First-principles data

We ran PBEsol on Sb replacing Te (Sb_Te) in Cd₃ZnSe₃Te in P3m1, trigonal (sublattice concentration 1/4) (remark: doubtful: the moment doesn't fit the electron count, so bands are partly filled on this k-mesh) and found that its computed HOMO-LUMO gap is 0.000 eV.
We ran PBEsol on the (11-20) surface of CuPt-ordered GaAlAs2 in R3m (12.1 Å film) and found that its surface energy γ is 0.75 J/m².
When a (111) surface slab of Fe₃Pt (thickness ≈ 9 Å, Ni substituted for the outermost Fe) is calculated with PBEsol, the density of states N(E) averaged over approximately E_F ± 0.2 eV is 0.984 states/eV per atom, the spin polarisation in the vicinity of the Fermi level is -72.24 % and the highest spin moment of any atom is 2.915 μB.
We ran PBEsol on the (001) surface of CoAl5 in P2/m (6.5 Å film) and found that its computed band gap E_g is 0.00 eV.
When a neutral vacancy on the Mg sublattice (V_Mg) (site 2 of 4) in MgS in P6₃mc, hexagonal (simulation box of 48 atoms) is calculated with PBEsol, the mean outward displacement of first-shell atoms from the defect site is 0.055 Å and the maximum change in position of a host atom is 0.089 Å.
We ran MACE-MPA-0 (machine-learned potential) on a 2D form of LaTe₃ in Cmcm, orthorhombic (number of layers: 1) (remark: doubtful: it includes the strain energy of another functional's geometry) and found that its E_form is -1.12 eV per atom.
We ran r2SCAN on a neutral vacancy on the N sublattice (V_N) (site 6 of 6) in InAl₅N₆ in Cm, monoclinic (simulation box of 36 atoms) and found that its mean outward displacement of first-shell atoms from the defect site is -0.031 Å and its maximum change in position of a host atom is 0.434 Å.
We ran HSE06 on the (110) surface of SnTiO4 in I41md (9.5 Å film) and found that its electron affinity is 5.06 eV.
When a sheet of gamma-InSe in R3m (2 layers) is calculated with HSE06, the computed E_g^dir is 1.831 eV. Measurements on bulk InSe (rhombohedral, R3m) find a smallest direct gap of 1.35 eV.
We ran r²SCAN+D3(BJ) on a 2D form of GaS in P6₃mc, hexagonal (3 ML) and found that its m_e* is 0.49 m0.
We ran MACE-MPA-0 (machine-learned potential) on In₂Ga₂AlSbAs₄ in Cm, monoclinic and found that its cell volume per atom is 27.1 Å^3/atom.
We ran PBEsol on the (100) facet of HfO₂ in P4₂/nmc, tetragonal (3.6 Å thick film) and found that its E_vac − E_VBM is 6.10 eV.
We ran PBE+D3(BJ) on Ga₂TeSe in P3m1, trigonal and found that its lattice parameter a is 3.940 Å, its c-axis length is 16.16 Å, its density is 5.290 g/cm3, its mean NN distance is 2.517 Å and its mean interlayer spacing ⟨d⟩ is 8.079 Å.
We ran PBE on Te replacing Cl (Te_Cl) (site 2 of 3) in Li₆Cl₅Br in P2/m, monoclinic (sublattice concentration 1/10) (remark: doubtful: the moment doesn't fit the electron count, so bands are partly filled on this k-mesh) and found that its cell spin magnetic moment is 0.778 μB and its highest spin moment of any atom is 0.606 μB.
We ran PBEsol on a (110) surface slab of LiI (~10 Å thick) and found that its electron affinity is 2.10 eV.
We ran PBE on HfZrTiCN2 in Amm2 and found that its enthalpy of mixing ΔH_mix from the I4mm end members HfZr₂CN₂ and HfTi₂CN₂ is 32.43 meV per atom.
When the (0001) facet of W₄Mo in R3̄m, rhombohedral (4.5 Å thick film) is calculated with r2SCAN, the surface energy γ is 3.75 J/m².
When neutral antisite W on the Se sublattice (W_Se) (site 3 of 3) in WMoSe₃Te in P3m1, trigonal (24-site supercell, all Δμ = 0 relative to the elemental phases) is calculated with r²SCAN+rVV10, the ΔE_f is 6.11 eV.
When Rh₂CdPbGe₂ in Cm, monoclinic is calculated with SCAN, the density of states N(E) averaged over approximately E_F ± 0.4 eV is 0.483 states/eV per atom.
When W3Ag2 in Fmmm is calculated with MACE-MPA-0 (machine-learned potential), the E_form is 0.29 eV per atom.
When Co₂Ni₂GeSi₃ in Pm, monoclinic is calculated with PBEsol, the cell volume per atom is 11.9 Å^3/atom.
When TaW₂Si₆ in C2/m, monoclinic is calculated with PET-OMat-S (machine-learned potential) (remark: without LO-TO splitting), the highest optical phonon frequency at Γ is 407 1/cm.
We ran revTPSS on W substituting for Nb in Li2TaNbO6 in R-3 (1 in 4) (remark: doubtful: it includes the strain energy of another functional's geometry) and found that its substitution energy E_sub is 1.91 eV.
When Ni is calculated with LDA, the density of states at the Fermi level is 1.808 states/eV per atom, the Fermi-surface average of v_F is 2.784 10⁵ m/s, the spin polarisation in the vicinity of the Fermi level is -81.01 % and the highest spin moment of any atom is 0.651 μB. When it is measured, the ordered moment is 0.6 μB (fcc, for Ni, 0 K, neutron diffraction).
When a neutral H interstitial in TiNbCN in R3m (28-atom cell) is calculated with PBEsol, the maximum change in position of a host atom is 0.149 Å.
We ran RPBE on the (110) surface of rock-salt CsF in Fm-3m (12.6 Å film) (remark: doubtful) and found that its computed band gap E_g is 4.64 eV. Experimentally, bulk CsF (rock salt, Fm-3m) has a band gap of 9.8 eV (mostly low-temperature values).
When H substituting for O (next to 1 Ti) in tetragonal PbTiO3 in P4mm (16.7% H) is calculated with PBEsol, the lattice parameter a is 3.919 Å, the c-axis length is 3.961 Å, the mean dopant–nearest-neighbour distance is 2.030 Å and the atomic volume change ΔΩ/Ω_0 is -3.331 %.
When B₂Si₁₃Sn₁₅ in P1, triclinic (middle dopant pair) is calculated with PBE (remark: doubtful), the pairwise interaction energy ΔE_int (positive = repulsive) is 0.030 eV.
We ran PBE on neutral interstitial Na (Naᵢ) in NaS in P31m, trigonal (simulation box of 36 atoms) (remark: doubtful) and found that its cell spin magnetic moment is 0.000 μB and its highest spin moment of any atom is 0.000 μB.
When a 2D form of NbWS₂Se₂ in Cm, monoclinic (4 ML) is calculated with r²SCAN+D3(BJ), the density of states N(E) averaged over approximately E_F ± 0.2 eV is 0.461 states/eV per atom.
We ran rev-vdW-DF2 on Mn2P2As3Cl3 in P31m and found that its density of states N(E) averaged over approximately E_F ± 0.4 eV is 0.235 states/eV per atom, its spin polarisation in the vicinity of the Fermi level is 9.55 % and its highest spin moment of any atom is 3.972 μB.
We ran PBE0@PBE on a 2D form of Bi₃SbSe₄Te₂ and found that its electron affinity is 4.40 eV.